DFT results

Task: estimate the revTPSS result for ordered Mg$_{2.5}$Cd$_{0.5}$Ir$_{2}$Ag [I4/mmm, #139].
Answer: density of states within about 0.4 eV of the Fermi level 0.370 states/eV per atom